Simulation summary

PBEsol run on dibarium nitride (space group P4/nmm) (remark: doubtful) finished: D(E) averaged from about 0.2 eV below to about 0.2 eV above EF = 0.572 states/eV per atom